hexagonal VSi2 (vanadium disilicide) (P6222, hexagonal), O at an interstitial site
functional: DFT-r2SCAN
relaxation volume (243-site supercell): 11.9 Å³
distance from the defect atom to the nearest Si atom: 1.69 Å
Bader charge of the O defect atom: -1.71 e

Au (Fm-3m), Cu on Au's site next to a vacancy of Au, in the lowest form on its migration path
functional: DFT-r2SCAN
remark: a rival form or path lies close; the same calculation in PBEsol missed its lab check
relaxation volume: -13.0 Å³

elemental silicon-I, Au at a substitutional site, most favourable atomic arrangement for each defect charge
functional: DFT-HSE06
remark: the spin is unsure
relaxation volume (charge +1, Fermi level at the valence band top): 2.5 Å³
relaxation volume (charge +1, Fermi level at the conduction band bottom): -0.3 Å³
slope of the formation energy with tensile biaxial strain in the (001) plane (charge +1, Fermi level at the valence band top, minimum over orientations): -103 meV/%
slope of the formation energy with tensile biaxial strain in the (001) plane (charge +1, Fermi level at the valence band top, maximum over orientations): 149 meV/%
slope of the formation energy with tensile strain under uniaxial stress along [110] (charge +1, Fermi level at the valence band top, minimum over orientations): -48 meV/%
slope of the formation energy with tensile strain under uniaxial stress along [110] (charge +1, Fermi level at the valence band top, maximum over orientations): 70 meV/%

diamond (carbon), Al at a substitutional site, most favourable atomic arrangement for each defect charge
functional: DFT-r2SCAN
relaxation volume (charge +1, Fermi level at the valence band top): 10.3 Å³
relaxation volume (charge +1, Fermi level at the conduction band bottom): 11.1 Å³
slope of the formation energy with tensile biaxial strain in the (001) plane (charge +1, Fermi level at the valence band top): -517 meV/%
slope of the formation energy with tensile strain under uniaxial stress along [110] (charge +1, Fermi level at the valence band top, minimum over orientations): -281 meV/%
slope of the formation energy with tensile strain under uniaxial stress along [110] (charge +1, Fermi level at the valence band top, maximum over orientations): -230 meV/%

4H-carborundum (P63mc, hexagonal), Co at an interstitial site, at the global minimum of its migration energy profile
functional: DFT-PBEsol
remark: not checked against measurements
relaxation volume (charge +1, Fermi level at the valence band top): 7.3 Å³
relaxation volume (charge +1, Fermi level at the conduction band bottom): 7.5 Å³

m-hafnium dioxide, O monovacancy neighboring a F substitutional on O, most favourable atomic arrangement for each defect charge
functional: DD-r2SCAN
remark: not checked against measurements
relaxation volume (charge +1, Fermi level at the valence band top): -1.9 Å³
relaxation volume (charge +1, Fermi level at the conduction band bottom): -0.6 Å³
slope of the formation energy with tensile biaxial strain in the (001) plane (charge +1, Fermi level at the valence band top): 21 meV/%
slope of the formation energy with tensile strain under uniaxial stress along [100] (charge +1, Fermi level at the valence band top): 36 meV/%

sapphire (aluminium oxide), Bi substitutional on Al, most favourable atomic arrangement for each defect charge
functional: DD-r2SCAN
remark: not checked against measurements
relaxation volume (charge +2, Fermi level at the valence band top): 12.9 Å³
relaxation volume (charge +2, Fermi level at the conduction band bottom): 29.0 Å³
slope of the formation energy with tensile biaxial strain in the (001) plane (charge +2, Fermi level at the valence band top): -203 meV/%
slope of the formation energy with tensile strain under uniaxial stress along [100] (charge +2, Fermi level at the valence band top): -72 meV/%

cubic indium sesquioxide, Cd substitutional on In, most favourable atomic arrangement for each defect charge
functional: DD-r2SCAN
remark: not checked against measurements
relaxation volume (charge -1, Fermi level at the valence band top): 4.1 Å³
relaxation volume (charge -1, Fermi level at the conduction band bottom): -1.6 Å³
slope of the formation energy with tensile biaxial strain in the (001) plane (charge -1, Fermi level at the valence band top, minimum over orientations): -51 meV/%
slope of the formation energy with tensile biaxial strain in the (001) plane (charge -1, Fermi level at the valence band top, maximum over orientations): -39 meV/%
slope of the formation energy with tensile strain under uniaxial stress along [110] (charge -1, Fermi level at the valence band top, minimum over orientations): -22 meV/%
slope of the formation energy with tensile strain under uniaxial stress along [110] (charge -1, Fermi level at the valence band top, maximum over orientations): -5 meV/%